Calculated properties

chlorine incorporated in place of oxygen in an amorphous InGaZnO4 network quenched at 270 kelvin per picosecond, O site coordinated by one Ga (1.87 Å), two Zn (2.03, 2.05 Å) and one In (2.26 Å) in the pristine host / HSE (remark: a learned potential made the glass; not checked against measurements; one site in one model; includes a lasting rearrangement of the glass) / reaction energy for filling the oxygen vacancy with ½Cl2 (charge state 0 → +1, Fermi level at the CBM, negative if favorable): -1.97 eV / reaction energy for filling the oxygen vacancy with ½Cl2 (charge state +2 → +1, Fermi level at the CBM, negative if favorable): -1.48 eV
methylated amorphous SiO2 (a model of SiOCH), with 2.8 Si-CH3 and 1.4 OH per nm², bis(cyclopentadienyl)ruthenium adsorbed on a full inhibitor layer of butylphosphonic acid (bound by BuPO3H2 + OH* → PC4H10O3* + H2O; 0.7 per nm²), 1.45 nm² cell, gas at 10 Pa / transition-state theory on r2SCAN+rVV10 (remark: not checked against measurements; one patch of a glass that a learned potential made; the slab may have a lower form; with estimated vibrations) / log10 of the equilibrium fractional coverage of the molecular (non-dissociated) precursor state at 250 °C, ignoring its reactions: -5.8